monoclinic InAlSe$_2$ in C2/c, no. 15, (010) slab, 12.1-Å-thick slab by r2SCAN+rVV10 → valence band maximum below the vacuum level 5.71 eV